DFT results

* G-La2Si2O7 (1 0 -2) surface: r2SCAN surface energy 0.81 J/m2
* Nd6OsO12 [R-3, rhombohedral]: r2SCAN formation energy -3.17 eV/atom
* olivine Mg2SiO4, substitutional Na on the Mg site (NaMg): r²SCAN, against HSE06's band edges defect's acceptor level, above the valence-band top 1.76 eV, defect's deepest level, from the nearer band edge 1.76 eV, peak of the defect's emission 3.65 eV, defect's classical barrier to capture 2.57 eV
* Sr7Cu8MgO16 [C2/m, monoclinic]: HSEsol computed band gap 2.03 eV